formula; system; method; remark; result; measured
gas-phase reaction Si(OEt)4 → Si(OEt)3 + OEt; -; a collision-limit estimate on ωB97M-V//PBE0-D3(BJ); not checked against measurements; "log10 of the upper limit to the high-pressure-limit rate constant (s⁻¹) at 200 °C -35.9; log10 of the upper limit to the high-pressure-limit rate constant (s⁻¹) at 300 °C -25.8; log10 of the upper limit to the high-pressure-limit rate constant (s⁻¹) at 400 °C -18.7"; -
polar orthorhombic (Pca21) Hf0.5Zr0.5O2 with Y on 6.25% of the cation sites, Gd on 6.25% of the cation sites and compensating vacancies on 3.12% of the O sites; stress-free, one quasi-random Hf14Zr14Y2Gd2O62 cell; HSE06; not checked against measurements; orientationally averaged ε∞ 4.41; -
GaAs; point defect Sn_{As}, energetically preferred configuration in each charge state; r2SCAN; -; "(0/-) CTL above the VBM 0.10 eV; pressure dependence of the (0/-1) level above EV, d(ET − EV)/dP 0 meV/GPa; pressure derivative of the (0/-1) level depth below the conduction-band minimum 110 meV/GPa"; GaAs (F-43m): defect level above the valence band = 167 meV (for Sn, acceptor, As site)
the gas-phase reaction Si(OCH3)3(CH2CH2CH3) + Si(O)(OSiH3)3 → Si(OCH3)3(CH2CH2CH2) + Si(OH)(OSiH3)3; "second reactant: a molecular model of a non-bridging oxygen, which is an Si-O radical; surface modeled: silica"; ωB97X-D3(BJ); -; "molar reaction entropy ΔrS at T = 298 K and p = 1 bar 1.7 J/(mol K); zero-point energy correction to the reaction enthalpy -8.7 kJ/mol"; -